GGA-PBEsol gives ZrHfCN in P4/mmm an energy of formation of -1.5 eV per atom.

r2SCAN+rVV10 predicts that YSc5WO12 in P1 has an energy of formation of -3.6 eV per atom.

optB88-vdW predicts that Y₄CS₂ in Cmmm has an energy of formation of -1.5 eV per atom.

rVV10 gives SnTiS₂Se₂ in Pm an energy of formation of -0.8 eV per atom.